Computed values

optB88-vdW//rev-vdW-DF2 run on reaction Sc(MeCp)3* → Sc(MeCp)2* + (MeCp)* on Al/Sc-terminated Al3Sc(111) precovered with 6.9 H per nm², 2.03 nm² cell (remark: the same calculation in rev-vdW-DF2 missed its lab check on clean surfaces' barriers; the surface itself rearranges; the barrier may be too high, as the path starts above the reactants' lowest state; the search may have missed a lower arrangement of the layer; no saddle was found on the path) finished: forward barrier on the proposed reaction coordinate, measured from the adsorbed reactant = 0.44 eV
rev-vdW-DF2 run on the reaction Cu(cyclo[CH2CH2CHCHCH2CHCHCH])(hfac)* → Cu(hfac)* + cyclo[CH2CH2CHCHCH2CHCHCH]* on Al/Cu-terminated η2-CuAl(001) (axes b < c < a), hfac: hexafluoroacetylacetonate (remark: this method missed its lab check; close to its periodic image, so may depend on the cell's size; no saddle, and the path may rise further) finished: forward barrier on the proposed reaction coordinate, measured from the adsorbed reactant = 0.21 eV
RPBE//rev-vdW-DF2 run on the reaction CHC(O)CHC(CH)O* → CHC(O)CC(CH)O* + H* on Ir(100) (remark: the barrier may be far too high, as the top wasn't joined to the reactant; no saddle, as the path falls straight to the products) finished: forward barrier on the proposed reaction coordinate, measured from the adsorbed reactant = 0.19 eV
r2SCAN+rVV10//rev-vdW-DF2 run on reaction Co(iPr-amd)2* → Co(iPr-amd)* + iPr-amd* on Co/Si-terminated CoSi(100), iPr-amd: N,N'-diisopropylacetamidinate (remark: the same calculation in rev-vdW-DF2 missed its lab check; the energy of spin polarization is rev-vdW-DF2's; close to its periodic image, so may depend on the cell's size; may be bound too weakly, as this method favours another spin; no saddle was found on the path; the slab's lower magnetic state isn't used) finished: forward barrier on the proposed reaction coordinate, measured from the adsorbed reactant = 0.00 eV, apparent activation energy along the proposed path, relative to the reactant in the gas phase = -3.99 eV
RPBE//rev-vdW-DF2 run on reaction Al(acac)Cl* → AlCl* + acac* on Al-terminated Ni2Al3(10-11), acac: acetylacetonate (remark: no saddle was found on the path) finished: forward barrier on the proposed reaction coordinate, measured from the adsorbed reactant = 0.97 eV
RPBE//rev-vdW-DF2 run on the reaction Zr(CH3O)(MeCp)2* → Zr(MeCp)2* + CH3O* on Si-terminated ZrSi2(021) (axes c < a < b) (remark: the barrier may be far too high, as the top wasn't joined to the reactant; no saddle, as the path falls straight to the products) finished: forward barrier on the proposed reaction coordinate, measured from the adsorbed reactant = 1.05 eV
RPBE//rev-vdW-DF2 run on reaction Al(N(CH3)2)(CH3)2* → Al(N(CH3)2)(CH3)* + CH3* on Al-terminated D023-ZrAl3(110) (remark: no saddle, as the path falls straight to the products; the top lies below the separated reactants or products) finished: forward barrier on the proposed reaction coordinate, measured from the adsorbed reactant = -0.04 eV, apparent activation energy along the proposed path, relative to the reactant in the gas phase = -0.83 eV
optB88-vdW//rev-vdW-DF2 run on Al(C2H5)3* → Al(C2H5)2* + C2H5* on Al/Co-terminated CoAl(110) with 17.6 Co/nm² preadsorbed, 0.91 nm² cell (remark: the same calculation in rev-vdW-DF2 missed its lab check on clean surfaces' barriers; an adsorbed state may be short-lived; it may split as it lands; the barrier may be far too high, as the path may not begin at the reactant's lowest pose; the barrier may be far too high, as the top wasn't joined to the reactant; the barrier may be too low, as DFT didn't follow the whole path; no saddle, as the path falls straight to the products) finished: forward barrier on the proposed reaction coordinate, measured from the adsorbed reactant = 0.88 eV
r2SCAN+rVV10//rev-vdW-DF2 run on reaction Rh(acac)(cod)* → Rh(cod)* + acac* on Rh(211) precovered with 7.3 CO per nm², 1.78 nm² cell, acac: acetylacetonate, cod: 1,5-cyclooctadiene (remark: the same calculation in rev-vdW-DF2 missed its lab check on clean surfaces' barriers; no saddle, and the path may rise further; the slab's lower magnetic state isn't used) finished: forward barrier on the proposed reaction coordinate, measured from the adsorbed reactant = 0.55 eV, apparent activation energy along the proposed path, relative to the reactant in the gas phase = -2.12 eV
RPBE//rev-vdW-DF2 run on the reaction Co(Me-amd)2* → Co(Me-amd)* + Me-amd* on Si-terminated CoSi2(111) precovered with 2.0 Me-amd per nm², 1.49 nm² cell, Me-amd: N,N'-dimethylacetamidinate (remark: the layer rearranges into a higher form than its reference, and a lower one may exist; no saddle was found on the path; the reactant is unbound in this method, so this means little) finished: forward barrier on the proposed reaction coordinate, measured from the adsorbed reactant = 0.17 eV
optB88-vdW//rev-vdW-DF2 run on SiH3N(CH3)2* dissociation into SiH2N(CH3)2* and H* on Si-terminated NbSi2(10-12) with 5.2 preadsorbed I atoms per nm², 1.53 nm² cell (remark: the same calculation in rev-vdW-DF2 missed its lab check on clean surfaces' barriers; an adsorbed state may be short-lived; the surface itself rearranges; the layer rearranges into a higher form than its reference, and a lower one may exist; no saddle, as the path falls straight to the products) finished: forward barrier on the proposed reaction coordinate, measured from the adsorbed reactant = 0.28 eV
optB88-vdW//rev-vdW-DF2 run on the reaction Ni(iPr-amd)* → Ni* + iPr-amd* on Al-terminated NiAl(100), iPr-amd: N,N'-diisopropylacetamidinate (remark: the same calculation in rev-vdW-DF2 missed its lab check; no saddle was found on the path) finished: forward barrier on the proposed reaction coordinate, measured from the adsorbed reactant = 0.72 eV